{"formula": "Ca5VO6", "sg": "C2/m", "case": "+1% uniaxial strain along [010]", "xc": "HSE", "remark": "not the ground state", "largest local magnetic moment (spin contribution) [Bohr magnetons]": 2.464, "strain energy Es [meV/atom]": 0.803, "longitudinal stress in uniaxial tension (+) or compression (−) [GPa]": 1.964}
{"formula": "CoPt", "sg": "P4/nmm", "experimental value": "CoPt (phase not stated): band gap = 0 eV (metallic, no gap)", "xc": "LDA", "theoretical energy band gap [eV]": 0.0}